First-principles data

Compound	Space group	Case	measured	Theory	Remark	Result
Hg2SeTe	R3m	on the lattice of Cd2SeTe	-	PBEsol	without LO-TO splitting	top optical phonon 166 cm-1
silicon(IV) oxide	I-4m2	-	SiO2 (amorphous): band gap 8.9 eV (approximate)	HSE06@PBE	-	calculated band gap 7.46 eV
Sb3N5	Imm2	-	-	PET-OMat-S (machine-learned potential)	without LO-TO splitting	top optical phonon 811 cm-1
K2NaCl3	P-3m1	P3m1 atomic arrangement with 17% mixed pairs	-	PBE	-	energy relative to the P-3m1 order with 33% unlike pairs -0.103 meV/atom